First-principles data

clean Cu(111), reaction OH* → O* + H* (ligand's decomposition on a metal; following H2O → OH* + H), 0.88 nm² slab cell by r²SCAN+rVV10 → TS bond length of the O–H bond that is cleaved 1.50 Å, minimum possible magnitude of the imaginary frequency at the saddle point 1122 cm⁻¹